Calculated properties

## Ge$_{2}$Te$_{3}$ [R$\bar{3}$m, rhombohedral]
HSE06 results
theoretical band-gap energy: 0.00 eV

## Er2ScInO [P4/mmm]
r2SCAN results
DOS within ~0.2 eV of E$_{F}$: 1.051 states/eV per atom
near-E$_{F}$ spin polarization: -51.91 %
max. atomic spin moment m$_{s}$: 2.651 μ_B

## Hf3ZrC4 [P4/mmm]
WC results
mean atomic volume: 12.4 Å³/atom

## Sb$_{2}$SSe$_{2}$ [C2/m, monoclinic]
rVV10 results
effective mass of electrons: 0.15 m_0

## AgIn2AsTe2 [I-4m2]
mBEEF results
mean atomic volume: 32.1 Å³/atom

## TaW$_{5}$Nb$_{2}$ [I4/mmm, tetragonal]
SCAN+rVV10 results
DOS within ~0.2 eV of E$_{F}$: 0.427 states/eV per atom

## SnAgGe [F$\bar{4}$3m, cubic], constrained to the SnPtGe lattice
SOGGA results
lowest q = 0 optical phonon frequency ν$_{opt}$ (minus sign if imaginary): 135.8 cm^-1

## AgAuS [P21/m]
HSE06+D3(BJ) results
theoretical E$_{g}$ (direct): 0.565 eV
hole effective mass m$_{h}$* harmonically averaged over directions: 0.228 m_0